{"compound": "monoclinic ordered K₀.₅Na₀.₅CuTe", "space_group": "C2/m", "method": "r2SCAN", "volume [Å³ per atom]": 26.2}
{"compound": "NiAs-type IrSb", "system": "+1.2% strain applied along the [11̄00] axis", "method": "r2SCAN", "volume [Å³ per atom]": 19.6}